Computed values

According to DFT (r2SCAN), B1 zirconium carbide (calculated at 600 K) has a cubic anharmonic force as a percentage of the harmonic force at classical thermal displacements of 13, a four-phonon percentage of the total scattering rate of heat-carrying phonons of 10 and a percent of lattice heat conduction due to interband phonon tunneling of 0.00.
According to r2SCAN+rVV10, InGdBa2Se5 in #36 (calculated at 300 K) has a frequency at which the normalised accumulated lattice thermal conductivity for 100 nm crystallites reaches 50% of 44 cm⁻¹ and a frequency at which the normalised accumulated lattice thermal conductivity for 100 nm crystallites reaches 90% of 100 cm⁻¹.